DFT results

Within r2SCAN + Landauer transport, the fcc Cu(111) / 4 atomic planes of rock-salt TiN(001) / fcc Cu(111) junction (listed from the bottom up, matched at 5:3:5 surface cells, strained by up to 2.3%, each crystal's close-packed rows turned from the last one's by 14° then 14°, the two leads twinned) (remark: this method missed its lab check on sharp joins of pure metals; an idealized interface) is found to have a RA product of 2.28 fΩ m², a mean reflection coefficient for electrons of 71.8 % and an areal Landauer conductance of 0.3151 ×10¹⁵ S/m².
the N-terminated rock-salt TaN(111) / Al-terminated θ-CuAl2(110) junction (stacking from bottom to top, 7:3 coincidence cell, strain ≤ 1.6%, close-packed rows rotated by 17° from one crystal to the next) was studied in PBEsol + SOC + Landauer transport (remark: the same calculation in r2SCAN missed its lab check on sharp joins of pure metals; an idealized interface; may not be converged), where its RA product equals 4.80 fΩ m², its average reflection probability for electrons incident from the lower TaN equals 88.7 %, its mean electron reflection probability for incidence from the upper CuAl2 equals 80.6 % and its areal Landauer conductance equals 0.1764 ×10¹⁵ S/m².
Within PBEsol + Landauer transport, the L12 Al3Sc(111) / 7 atomic planes of N-terminated rock-salt TiN(111) / L12 Al3Sc(111) junction (bottom electrode first and aligned with the top one, 1:4:1 matched surface cells, up to 2.3% strain, close-packed rows parallel) (remark: the same calculation in r2SCAN missed its lab check on sharp joins of pure metals; an idealized interface) is found to have a RA product of 4.39 fΩ m², a mean reflection coefficient for electrons of 70.5 % and an areal Landauer conductance of 0.1607 ×10¹⁵ S/m².
Within PBEsol + Landauer transport, the Σ3 (11-1)/(-1-15)[1-10] asymmetric tilt grain boundary in fcc Au (remark: the same calculation in r2SCAN missed its lab check; a lower structure may exist) is found to have a RA product of 0.250 fΩ m², a mean reflection coefficient for electrons arriving from the (11-1) grain of 16.0 %, a mean reflection coefficient for electrons arriving from the (-1-15) grain of 19.4 % and an areal Landauer conductance of 0.7069 ×10¹⁵ S/m².
Within PBEsol + Landauer transport, the Σ11 (113)[1-10] symmetric tilt grain boundary in rock-salt TiN (remark: the same calculation in r2SCAN missed its lab check on pure metals' clean boundaries) is found to have a RA product of 2.16 fΩ m², a mean reflection coefficient for electrons of 72.7 % and an areal Landauer conductance of 0.3365 ×10¹⁵ S/m².
Within PBEsol + Landauer transport, the bcc Mo(110) / 4 atomic planes of CsCl-type RuAl(110) / bcc Mo(110) junction (bottom-up layer order, 4:2:4 surface-cell ratio, up to 2.8% applied strain, close-packed rows parallel) (remark: the same calculation in r2SCAN missed its lab check on sharp joins of pure metals; an idealized interface) is found to have a RA product of 5.09 fΩ m², a mean reflection coefficient for electrons of 86.6 % and an areal Landauer conductance of 0.1701 ×10¹⁵ S/m².
the C11b MoSi2(110) / 2.8 C atoms per nm² / C11b MoSi2(110) junction (listed from the bottom up, close-packed rows parallel) was studied in r2SCAN + Landauer transport (remark: this method missed its lab check on sharp joins of pure metals; an idealized interface; sensitive to the cell, as the crystal has few channels), where its RA product equals 3.89 fΩ m², its mean reflection coefficient for electrons equals 30.5 % and its areal Landauer conductance equals 0.07854 ×10¹⁵ S/m².
the bcc Mo(110) / D022 Al3Ta(112) junction (bottom-up layer order, 12:3 surface-cell ratio, up to 1% applied strain, close-packed rows parallel) was studied in LAK + Landauer transport (remark: the same calculation in r2SCAN missed its lab check on sharp joins of pure metals; an idealized interface; sensitive to the cell, as the crystal has few channels), where its RA product equals 6.79 fΩ m², its average probability that an electron coming from the lower Mo is reflected equals 91.6 %, its mean electron reflection probability for incidence from the upper Al3Ta equals 34.8 % and its areal Landauer conductance equals 0.09314 ×10¹⁵ S/m².
Within PBEsol + SOC + Landauer transport, the Σ5 (001) twist grain boundary in fcc Ir (remark: the same calculation in r2SCAN missed its lab check) is found to have a RA product of 0.612 fΩ m², a mean reflection coefficient for electrons of 54.0 % and an areal Landauer conductance of 0.8836 ×10¹⁵ S/m².
Within PBEsol + Landauer transport, Al substituting for Ir at the asymmetric 52.2° grain boundary (3 -4 0)/(2 -11 10) (Σ75) in CsCl-type IrAl (lowest arrangement found, 2.98 antisite atoms per nm²) (remark: the same calculation in r2SCAN missed its lab check on pure metals' clean boundaries; a lower structure may exist; may not be converged) is found to have a RA product of 8.49 fΩ m², a mean reflection coefficient for electrons of 73.4 % and an areal Landauer conductance of 0.08647 ×10¹⁵ S/m².
Within r2SCAN + Landauer transport, the Σ29 (730)[001] symmetric tilt grain boundary in bcc Ta (remark: this method missed its lab check) is found to have a RA product of 0.791 fΩ m², a mean reflection coefficient for electrons of 58.1 % and an areal Landauer conductance of 0.7346 ×10¹⁵ S/m².
Within PBEsol + SOC + Landauer transport, the Σ99 (7 7 10)[1-10] symmetric tilt grain boundary in bcc W (remark: the same calculation in r2SCAN missed its lab check) is found to have a RA product of 1.37 fΩ m², a mean reflection coefficient for electrons of 52.0 % and an areal Landauer conductance of 0.3785 ×10¹⁵ S/m².
Within r2SCAN + Landauer transport, the Σ19 (32-50) twin boundary in WC-type WC (remark: this method missed its lab check on pure metals' clean boundaries) is found to have a RA product of 10.6 fΩ m², a mean reflection coefficient for electrons of 74.1 % and an areal Landauer conductance of 0.06974 ×10¹⁵ S/m².
Within LAK + Landauer transport, the Σ9 (110) twist grain boundary in bcc Mo (remark: the same calculation in r2SCAN missed its lab check) is found to have a RA product of 1.14 fΩ m², a mean reflection coefficient for electrons of 55.9 % and an areal Landauer conductance of 0.4914 ×10¹⁵ S/m².
the RhAl(110) (CsCl-type) / TaN(111) (rock-salt, 7 atomic layers, N-terminated) / RhAl(110) (CsCl-type) stack (bottom-up layer order, 8:12:8 surface meshes in the common cell, largest strain 2.9%, in-plane misorientation of close-packed rows 7° between layers 1 and 2 and 7° between layers 2 and 3) was studied in LAK + Landauer transport (remark: the same calculation in r2SCAN missed its lab check on sharp joins of pure metals; an idealized interface; a layer is distorted or partly rebuilt), where its RA product equals 17.2 fΩ m², its mean reflection coefficient for electrons equals 86.9 % and its areal Landauer conductance equals 0.05048 ×10¹⁵ S/m².
the junction of two (111)-oriented face-centered cubic iridium crystals separated by 4 atomic planes of (110)-oriented body-centered cubic tantalum (layers named in order from the bottom, domain matching 6:5:6 in surface cells, strain within 0.9%, close-packed rows offset in azimuth by 19° then 19° relative to the preceding layer, one lead twinned relative to the other) was studied in PBEsol + SOC + Landauer transport (remark: the same calculation in r2SCAN missed its lab check on sharp joins of pure metals; an idealized interface), where its RA product equals 1.54 fΩ m², its mean reflection coefficient for electrons equals 73.5 % and its areal Landauer conductance equals 0.4777 ×10¹⁵ S/m².